Computed values

* Ca2RhN2 in I4/mmm: r2SCAN meta-GGA average Bader volume of Ca 12.4 Å³, average Bader volume of Rh 22.4 Å³, average Bader volume of N 16.0 Å³
* nickel iron tin oxide (Ni2FeSnO6) in No. 146: r²SCAN+U net magnetization 0.20 Bohr magnetons per atom